crystal & symmetry & system & functional & density of states within about 0.4 eV of the Fermi energy [states/eV per atom] \\
\hline
ordered Hf$_{0.5}$Ti$_{0.5}$Te$_2$ & #10 & In$_{Hf}$ defect, 1 in 4 & r2SCAN+D3(BJ) & 0.338 \\